Computed values

Compound & Space group & Case & Functional & Remark & Substitutional energy [eV] \\
\hline
Pt₄V & No. 12 & Hf incorporated on the vanadium sublattice (Hf_V), 1 of 6 replaced & r2SCAN & - & -1.7 \\
D03 triiron aluminide & - & Ru incorporated on the Fe sublattice (RuFe) (next to 8 Fe), 1 of 24 replaced & BEEF-vdW & doubtful: it includes the strain energy of another functional's geometry & 0.5 \\